First-principles data

Compound & Symmetry & Theory & B$_0$ [GPa] \\
\hline
tetragonal Sc$_2$RuFe & P4/mmm, tetragonal & PET-OMat-S (machine-learned potential) & 64 \\
rhombohedral Ca$_4$As$_2$HBr & R$\bar{3}$m, rhombohedral & GGA-PBEsol & 32 \\
Cd5OSe4 & I-4m2 & LDA & 69 \\
rhombohedral Pt$_4$Pd & R$\bar{3}$m, rhombohedral & EAM (force field) & 275 \\
monoclinic Sr$_2$CaPbTe$_4$ & P2/m, monoclinic & GGA-PBEsol & 39 \\
rhombohedral Sc$_2$SiGeSe$_6$ & R3, rhombohedral & HSE06+D3(BJ) & 38 \\
tetragonal FrLiHgS$_2$ & I$\bar{4}$m2, tetragonal & GGA-PBEsol & 29 \\
tetragonal NiBiIn$_4$ & P4/mmm, tetragonal & GGA-PBEsol & 59 \\
Pt2CuSi & P4/mmm & GGA-PBEsol & 210 \\
cubic Ta$_3$Pd & Pm$\bar{3}$n, cubic & r²SCAN & 220 \\
orthorhombic ReNiB$_2$ & Amm2, orthorhombic & GGA-PBEsol & 333 \\
tetragonal MgNb$_2$Ni$_3$ & P4/mmm, tetragonal & GGA-PBEsol & 157 \\
tetragonal Pb$_3$GeSe$_4$ & P4/mmm, tetragonal & GGA-PBEsol & 55 \\
monoclinic Zn$_4$TaNbN$_6$ & Cm, monoclinic & PET-OMat-S (machine-learned potential) & 135 \\
trigonal SnPb$_6$Si & P3m1, trigonal & GGA-PBEsol & 34 \\
tetragonal Y$_2$PdCd & P4/mmm, tetragonal & PET-OMAD-S (machine-learned potential) & 75 \\
orthorhombic LaLi$_4$In & Cmmm, orthorhombic & GGA-PBEsol & 29 \\
InGa5As6 & P31m & PET-OMat-S (machine-learned potential) & 55 \\
HfZrPt2S8 & C2/m & rVV10 & 45 \\
Zr2WN3 & Immm & MACE-MPA-0 (machine-learned potential) & 273 \\
cubic Zr$_3$SiC & Pm$\bar{3}$m, cubic & HSE & 153 \\
monoclinic In$_2$GaAl$_2$N$_5$ & Cm, monoclinic & PET-MAD-S 1.6 (machine-learned potential) & 176 \\
orthorhombic PtCu$_3$ & Cmmm, orthorhombic & r²SCAN & 188 \\
rhombohedral Ti$_4$Ru & R$\bar{3}$m, rhombohedral & HSE & 156 \\